DFT results

When the recoil ejection of AlF from the surface of pristine Al(111) after an uptake of 4.8 F atoms nm⁻² (AlF kicked as a unit along the outward surface normal, shared ligands included, bound by 8 Al-Al and 1 F-Al bonds, Al 4.36 Å below the topmost atom, 0.83 nm² supercell, T = 0 K, one 5.486 eV recoil trajectory) is calculated with r²SCAN molecular dynamics, the outward normal displacement Δz of AlF at 154.19 fs is 3.53 Å, the outward normal displacement Δz of AlF at 190.15 fs is 4.03 Å, the outward normal displacement Δz of AlF at 229.38 fs is 4.51 Å and the outward normal displacement Δz of AlF at 275.14 fs is 5.00 Å.